{"compound": "crystalline GeH₄", "system": "molecular P212121 phase with a 4-formula-unit primitive cell", "method": "rev-vdW-DF2", "shortest intermolecular d(Ge···Ge) [Å]": 4.20, "closest intermolecular Ge···H contact [Å]": 3.37, "shortest intermolecular d(H···H) [Å]": 2.56}